{"formula": "monoclinic Sn2P2Se6", "sg": "Pc", "xc": "r2SCAN+rVV10", "energy of formation [eV/atom]": -0.30}
{"formula": "tetragonal Zn4Rh2Y", "sg": "P42/mnm", "xc": "DFT (r2SCAN)", "width of hyperbolic range [eV]": 0.00, "mean interband ε2 from 800 to 2500 nm": 38}
{"formula": "hexagonal Rb2GeSi3O9", "sg": "P63/m", "xc": "DFT (r2SCAN)", "distance to the next valence band [eV]": 0.00}
{"formula": "monoclinic CaCF", "sg": "C2/m", "xc": "hybrid DFT (HSE06)", "calculated least direct gap [eV]": 5.21, "calculated band gap with spin-orbit coupling [eV]": 5.07}